DFT results

rock-salt plutonium arsenide / MS1 / calculated VBM–CBM gap 0.0 eV
Cs2Ba2PAs in P4mm, No. 99 / DFT-LDA / calculated E_g^dir 0.645 eV